Computed values

| Crystal | Symmetry | Method | Maximum longitudinal piezoelectric constant e_33 [C/m2] | Piezoelectric charge coefficient d_33 along the direction of its maximum [pC/N] | Maximum longitudinal piezoelectric voltage coefficient [mV m/N] | max. piezoelectric shear coefficient d_shear [pC/N] | Piezoelectric d coefficient for hydrostatic loading [pC/N] | Maximum electromechanical coupling coefficient k_t² [%] |
|---|---|---|---|---|---|---|---|---|
| monoclinic VO2F | Cc, no. 9 | DFT-PBEsol | 2.05 | 52.2 | 314.6 | 72.6 | 37.7 | 52.9 |